Simulation summary

We ran DFT-HSE06 on a 2D sheet of VSn2PtS8 (vanadium tin platinum sulfide) (+1.6% equibiaxial in-plane strain) and found that its magnetization M is 0.1 μB/atom. When Sc3InAl2N6 (scandium indium aluminum nitride) [#99] (biaxially strained by +0.8% in the (001) plane) is calculated with DFT-PBE (remark: without LO-TO splitting), the highest phonon wavenumber at q = 0 (without LO–TO splitting) is 794 cm⁻¹. When Hg6S5Se [#156] is calculated with Stillinger-Weber (force field), the elastic stiffness constant C44 is 20.90 GPa, the ν (Hill average) is 0.341, the polycrystalline longitudinal sound velocity is 3.513 km s⁻¹, the polycrystalline transverse sound velocity is 1.724 km s⁻¹ and the elastic Debye temperature θ_D is 195.6 K. We ran PBE0@PBE on MgPb3O4 [I4mm] and found that its computed bandgap energy is 3.7 eV. We ran DFT-r2SCAN on Ba3P4 (barium phosphide) [#43] (using the Sr3P4 cell parameters) and found that its m_e* is 0.39 m₀. When SeMoS6 [#123] (at a pressure of 4 GPa) is calculated with vdW-DF-C09 (remark: doubtful), the DOS within ~0.2 eV of E_F is 0.644 states/eV per atom. When SrV4O11 [R-3m] is calculated with PBE+U, the ΔH_f is -2.5 eV/atom. When BaAg2O2 (barium silver oxide) [#141] (biaxially strained by +1% in the (110) plane) is calculated with PW91 (remark: doubtful: the differences between the cells may be largely numerical noise or rounding), the m_e* is 0.75 m₀. When HfTi3Si4 [Pm] (-1.5% biaxial strain in the (001) plane) is calculated with PET-MAD-S 1.6 (machine-learned potential), the cell volume per atom is 15 Å3/atom. We ran GFN1-xTB (tight binding) on ordered In0.5Ga0.5P [#31] (uniaxial strain ∥ [100]: -2%) and found that its cell volume per atom is 24 Å3/atom. When Nb3Ag intermetallic [#10] is calculated with DFT-r2SCAN, the mean first-shell distance at the Nb site is 3.014 Å. We ran DFT-PBE on CsLaNF [#160] (+3% axial strain along [11-20] at fixed cross-section) and found that its mean nearest-neighbour (NN) spacing is 2.673 Å, its minimum first-shell distance around La is 2.408 Å and its maximum distance from La to its first-shell neighbors is 2.433 Å. When CdI2-type tin diselenide (uniaxial strain ∥ [0001]: -2.25%) is calculated with DFT (LDA), the strain energy is 1.317 meV per atom and the uniaxial normal stress (compression negative) is -0.661 GPa. We ran r2SCAN+D3(BJ) on gamma-Si3N4 [Fd-3m] (+1.6% biaxial strain in the (110) plane, other dimensions held) (remark: doubtful) and found that its harmonic average of the effective mass of holes over crystal directions is 0.744 m₀. We ran DFT-r2SCAN on LiAgB2Ge2 [#164] (remark: doubtful: it includes the strain energy of another functional's geometry) and found that its ΔH_f is 0.3 eV/atom. When alpha-quartz silica (biaxially strained by +3.6% in the (0001) plane, cell otherwise fixed) is calculated with DFT-PBEsol, the strain energy is 6.012 meV per atom and the average in-plane stress (tensile positive) is 2.425 GPa.